Computed values

HISS predicts that the (110) orthorhombic Cr$_3$CN surface [No. 63] (5.3 Å film) has a calculated band gap of 0.0 eV.
HSE12s gives the (10$\bar{1}$1) rhombohedral Au$_3$SnBi$_3$ surface [No. 148] (13.6 Å film) a calculated band gap of 0.0 eV.
rSCAN predicts that B5P2AsBi2 [P1] has a calculated band gap of 0.9 eV.
HSEsol predicts that the (001) tetragonal RuAl$_3$ surface [No. 136] (9.8 Å film) has a calculated band gap of 0.0 eV.
HISS gives the (101) tetragonal Pt$_5$PdZn$_4$ surface [No. 123] (11.1 Å film) a calculated band gap of 0.0 eV.
HSE06 gives monoclinic SrRhBi [No. 11] (remark: doubtful) a calculated band gap of 0.2 eV.
PBEsol gives monoclinic AgZn$_2$GaS$_2$Se$_2$ [No. 8] a calculated band gap of 0.4 eV.
r2SCAN+rVV10 gives the (111) surface of AuGa2 [Fm-3m] (10.5 Å film) a calculated band gap of 0.0 eV. Experimentally, bulk AuGa2 (CaF2 type, Fm-3m) has a band gap of 0 eV (a metal, no gap).
BEEF-vdW predicts that a (001)-oriented slab of Ni$_2$Al$_5$ (about 10 Å thick, with In for the outermost Al) has a calculated band gap of 0.0 eV.
MS1 predicts that the (100) tetragonal Rh$_2$CoSn surface [No. 139] (4.0 Å film) has a calculated band gap of 0.0 eV.
HSE06 gives the (100) orthorhombic Ga$_3$AlBAs$_5$ surface [No. 44] (7.7 Å film) a calculated band gap of 1.0 eV.
PBEsol predicts that the (100) monoclinic Pd$_8$SnSb$_2$ surface [No. 12] (13.8 Å film) has a calculated band gap of 0.0 eV.
vdW-DF-C09 gives the (100) orthorhombic LaCuS$_2$ surface [No. 62] (14.3 Å film) a calculated band gap of 1.8 eV.
PBEsol gives monoclinic Hf$_2$Fe$_2$Cu [No. 15] a calculated band gap of 0.0 eV.
HSEsol predicts that the (010) monoclinic LaY$_2$Ni$_4$Zn$_2$ surface [No. 12] (8.2 Å film) has a calculated band gap of 0.0 eV.
HSE06 predicts that the (010) monoclinic InGa$_3$N$_2$As$_2$ surface [No. 8] (5.4 Å film) has a calculated band gap of 1.0 eV.
rev-vdW-DF2 predicts that orthorhombic SiS [No. 36] (remark: doubtful: the gap is so narrow that the bands may be crossed or inverted) has a calculated band gap of 0.0 eV.
HSE06 predicts that the (100) orthorhombic Cd$_2$OSe surface [No. 62] (12.0 Å film) has a calculated band gap of 1.0 eV.
HSE06+D3(BJ) predicts that a free-standing 2D crystal of monoclinic Bi$_5$SbS$_2$Te$_7$ [No. 8] (2 layers) has a calculated band gap of 1.1 eV.
HSE12 predicts that the (10$\bar{1}$0) rhombohedral K$_2$MnGeF$_6$ surface [No. 148] (7.0 Å film) has a calculated band gap of 5.3 eV.
HISS gives a (001)-oriented slab of NiBiSe (about 9 Å thick, with Sb for the outermost Bi) a calculated band gap of 0.0 eV.
HSE06 gives the (100) orthorhombic Hg$_3$STe$_2$ surface [No. 44] (4.5 Å film) a calculated band gap of 2.0 eV.
PBEsol predicts that the (100) surface of YAu2Ga2 [I4/mmm] (7.9 Å film) has a calculated band gap of 0.0 eV.
r2SCAN+rVV10 predicts that tetragonal Fe$_3$Co$_2$ [No. 123] has a calculated band gap of 0.0 eV.
LDA gives the (101) tetragonal Cs$_3$Au$_2$Br surface [No. 123] (8.0 Å film) a calculated band gap of 1.4 eV.
DD-r2SCANH predicts that tetragonal YNbO$_4$ has a calculated band gap of 6.2 eV. Experiment gives YNbO4 (C2/c) a band gap of 4.1 eV.
MS0 gives the (100) tetragonal SrHfPt surface [No. 129] (11.7 Å film) a calculated band gap of 0.0 eV.
HSE03 gives the (10$\bar{1}$0) hexagonal CsSnBi surface [No. 186] (7.9 Å film) a calculated band gap of 0.0 eV.
HSE06 gives the (11-20) surface of RbLi2SbBr6 [R-3] (10.3 Å film) a calculated band gap of 3.5 eV.
r2SCAN+SOC gives the (11$\bar{2}$0) rhombohedral NaZr$_2$AsTe$_2$ surface [No. 166] (5.9 Å film) a calculated band gap of 0.0 eV.
HSE06 predicts that a (0001)-oriented slab of NiCu$_2$Al$_2$ (about 10 Å thick (on the ordered crystal's own axes), with Mn for the outermost Al) has a calculated band gap of 0.0 eV.
HSE12s+SOC predicts that Ba2MgF6 [I4/mmm] has a calculated band gap of 9.5 eV.